First-principles data

1. VMnFe4 in F-43m: PET-OMat-S (machine-learned potential) speed of sound (longitudinal, polycrystalline) 5.572 km s⁻¹, transverse elastic wave velocity in the polycrystal 3.222 km s⁻¹, Debye characteristic temperature from elastic data 467.8 K
2. Ba4RuAu in C2/m: DFT-HSE06 calculated energy band gap 0.00 eV
3. B19 PtMo, +0.5% uniaxial strain along [100]: DFT-r2SCAN longest Pt–neighbour distance in the first coordination sphere 2.827 angstrom, average Poisson strain -0.114 %
4. triclinic C<sub>5</sub>H<sub>12</sub>Cl<sub>2</sub>N<sub>4</sub>OZn in P-1, at 1.5 GPa: DD-PBE0 calculated E<sub>g</sub>^dir 7.490 eV
5. cubic Rh<sub>7</sub>Ag intermetallic in Fm-3m: DFT-HSE06 mean atomic volume 13.9 A^3/atom
6. monoclinic YWN<sub>3</sub> (yttrium tungsten nitride) in C2/c, at 7.5 GPa: MACE-MPA-0+D3(BJ) (machine-learned potential) mean atomic volume 13.4 A^3/atom
7. MoNi9As2 in P4/mmm, on the lattice of MoNi9Sb2: DFT-PBEsol net magnetization 0.09 μB per atom
8. tetragonal CoNi<sub>3</sub>Al<sub>2</sub> intermetallic in P4mm: DFT-r2SCAN (remark: doubtful: it includes the strain energy of another functional's geometry) formation energy per atom -0.37 eV atom⁻¹
9. Ga4AlAs2Sb3 in Imm2, +1% biaxial strain in the (100) plane: DFT-PBEsol strain energy per atom 1.801 meV per atom, average in-plane stress (tensile positive) 1.183 GPa
10. CsKMnCl4Br2 in I-4m2: TASK net magnetization 0.33 μB per atom
11. palmierite-type V<sub>2</sub>Sr<sub>3</sub>O<sub>8</sub>, +3% biaxial strain in the (0001) plane, other dimensions held: DFT-r2SCAN strain energy per atom 12.38 meV per atom, average in-plane stress (tensile positive) 4.693 GPa
12. monoclinic BaTa<sub>3</sub>O<sub>8</sub> (barium tantalum oxide) in C2/m: DFT (LDA) (remark: doubtful: it includes the strain energy of another functional's geometry) formation energy per atom -3.10 eV atom⁻¹